Computed values

According to r2SCAN+SOC, tetragonal Ag2 Ba3 Mg1 (P4/mmm, No. 123) (on the lattice of Ca3MgAg2) has a calculated bandgap of 0.0 eV.
According to r2SCAN meta-GGA, trigonal Bi2 Cd2 Sr1 (P-3m1, No. 164) has a softest optical mode frequency at q = 0 (negative if unstable) of 34.53 1/cm.
According to r2SCAN meta-GGA, rhombohedral Cr1 F6 Pb1 (R-3, No. 148) has a bulk modulus B of 17 GPa.
According to r2SCAN meta-GGA, trigonal Cu2 Mg6 Pd1 (P-3m1, No. 164) has a volumetric mass density of 4.022 g/cm³, an average distance from each atom to its closest neighbor of 2.690 Å, a unit-cell edge length a of 4.608 Å, a c lattice constant of 8.516 Å and a mean bond length between the Cu site and its 14 nearest neighbours of 3.004 Å.